HSE06 hybrid DFT predicts that α-CuInSe2 has a calculated bandgap energy of 0.84 eV. In experiments on CuInSe2 (I-42d), the band gap is 1.04 eV (298 K).